DFT results

compound	space group	system	method	remark	result	observed
cristobalite-type germanium oxide	P4<sub>1</sub>2<sub>1</sub>2, #92	Rh<sub>Ge</sub> defect, 1 of 8 replaced	MGGAC	-	total magnetization of the cell 1.003 μ_B; highest spin magnetic moment among all atomic sites 0.645 μ_B	-
8H-zinc(II) sulfide	P6<sub>3</sub>mc, #186	Re<sub>Zn</sub> defect (site 2 of 4), 1 of 24 replaced	BEEF-vdW	doubtful: it includes the strain energy of another functional's geometry	substitutional energy 4.81 eV	-
cubic Zr<sub>4</sub>Ru<sub>7</sub>Ge<sub>6</sub> (zirconium ruthenium germanide)	Im-3m, #229	-	HSE	-	density of states N(E) averaged over approximately E<sub>F</sub> ± 0.4 eV 0.214 states/eV per atom	-
tetragonal Hf<sub>5</sub>CuZn<sub>4</sub> intermetallic	P4/mmm, #123	(110) facet, 9.2 Å thick layer	GGA-PBEsol	-	density of states N(E) averaged over approximately E<sub>F</sub> ± 0.2 eV 1.034 states/eV per atom	-
orthorhombic nickel selenate	Cmcm, #63	Te<sub>Se</sub> defect, 1 of 6 replaced	HSE	doubtful: it includes the strain energy of another functional's geometry	substitutional energy -0.11 eV	-
zinc-blende HgSe	F-43m	-	r²SCAN	-	lattice parameter a 6.183 Å	a = 6.084 Å (cubic)
hexagonal Ca<sub>3</sub>ZnAl<sub>3</sub>Sn<sub>2</sub> intermetallic	P-62m, #189	(10-10) facet, 6.3 Å thick layer	r²SCAN	-	density of states N(E) averaged over approximately E<sub>F</sub> ± 0.2 eV 0.589 states/eV per atom	-
orthorhombic AuIn<sub>3</sub> intermetallic	Pmmn, #59	(100) facet, 10.4 Å thick layer	HSE	-	electron work function 3.94 eV	-
HfIn<sub>2</sub> intermetallic	-	(001) slab, thickness ≈ 13 Å, Zn substituted for the outermost In	N12	-	electron work function 3.69 eV	-
orthorhombic perovskite zinc metagermanate	-	-	DD-r2SCANH	-	calculated max. energy gap near E<sub>F</sub> 5.030 eV; calculated energy gap between occupied and unoccupied states 5.030 eV	-
trigonal Ba<sub>3</sub>CaRu<sub>2</sub>O<sub>9</sub> (barium calcium ruthenium oxide)	P-3m1, #164	Fe<sub>Ru</sub> defect, 25% Fe doping	HSEsol	-	density of states N(E) averaged over approximately E<sub>F</sub> ± 0.4 eV 0.000 states/eV per atom; total magnetization of the cell 0.000 μ_B; highest spin magnetic moment among all atomic sites 2.647 μ_B	-
Sc3GaCN	P-3m1	Zn substituting for Ga, 1 in 6	r²SCAN	doubtful: the k-mesh, or the interpolation on it, may be too coarse	unit-cell parameter c 19.81 Å; change in cell volume per atom 0.460 %	-